Simulation summary

An ordered monolayer of the phosphonic acid C7H9O3P (R-PO(OH)2 → RPO3H* + ½ H2, R = benzyl) on clean rhodium (111) surface (molecular coverage 3.22 nm⁻², 1 per periodic cell) was studied in BEEF-vdW on rev-vdW-DF2 geometries (remark: this kind of calculation missed its lab check; such changes were mostly too negative), where its work function shift ΔΦ on coating equals -0.93 eV.